Simulation summary

LiSr2Ge2(20-1) surface (C2/m) by DFT (r2SCAN) -> ΔE_ads of undissociated NH3 at the r²SCAN level -0.75 eV
HgGa2Te2 (R-3m) by vdW-DF3-opt2 (remark: with spin-orbit coupling) -> energy above the lowest-energy combination of other phases 57 meV per atom